Task: estimate the r2SCAN meta-GGA result for a (101)-oriented GeHfMn surface in Pnma, No. 62.
Answer: work function 3.75 eV

Task: estimate the r²SCAN+rVV10 result for AsK<sub>2</sub>Na in P6<sub>3</sub>/mmc, No. 194.
Answer: shear modulus 12 GPa and Young's modulus 30 GPa

Task: estimate the r²SCAN+rVV10 result for Sc2Sn3N4 in P3m1.
Answer: computed band gap 0.00 eV

Task: estimate the r²SCAN+rVV10 result for a (331)-oriented Ba<sub>2</sub>HgSn surface in Fm-3m, No. 225 (remark: perhaps lowered by a distortion).
Answer: surface energy 0.62 J/m2

Task: estimate the r2SCAN meta-GGA result for As<sub>2</sub>BiMn<sub>4</sub> in P6<sub>3</sub>/mmc, No. 194.
Answer: bulk modulus 57 GPa

Q: What does r²SCAN+U give for Cu2MoO5 in C2/m?
A: The shear modulus is 21 GPa and the Young's modulus is 57 GPa.

Q: What does r2SCAN meta-GGA give for RhS<sub>4</sub>ScSr in P2<sub>1</sub>/m, No. 11 (treated as non-magnetic)?
A: The formation energy is -1.68 eV/atom.

Q: What does r²SCAN+rVV10 give for Ga<sub>3</sub>SbTe<sub>3</sub> in R3m, No. 160?
A: The net magnetic moment is 0.00 μB/atom.

Task: estimate the HSEsol result for BaLiP in P6<sub>3</sub>/mmc, No. 194.
Answer: volume 24.8 Å³/atom

Task: estimate the r²SCAN+U result for O<sub>12</sub>Sr<sub>3</sub>V<sub>5</sub> in Ia-3d, No. 230.
Answer: net magnetic moment 0.35 μB/atom

Task: estimate the r2SCAN meta-GGA result for Mn7C in P-1.
Answer: net magnetic moment 0.00 μB/atom

Q: What does r2SCAN meta-GGA give for Pt2Au2ZrO5 in R3m?
A: The formation energy is -1.13 eV/atom.

Task: estimate the r2SCAN meta-GGA result for a (11-1)-oriented AlHf<sub>2</sub>IrLi<sub>2</sub>PtSn surface in Cc, No. 9 (remark: may be polar).
Answer: surface energy 1.75 J/m2

Task: estimate the r2SCAN meta-GGA result for Fe<sub>2</sub>Ga<sub>3</sub>Ge<sub>2</sub>Zn in P2<sub>1</sub>/c, No. 14.
Answer: net magnetic moment 0.12 μB/atom

Task: estimate the r2SCAN meta-GGA result for Hf3O4 in P-6m2 (remark: the magnetic order is undecided).
Answer: net magnetic moment 0.25 μB/atom

Task: estimate the r²SCAN+U result for F<sub>6</sub>Mn<sub>2</sub>SiTe in Fdd2, No. 43.
Answer: largest altermagnetic splitting 0.12 eV, mean altermagnetic splitting 0.031 eV and lead of the best altermagnetic order over the best other 0.7 meV per magnetic atom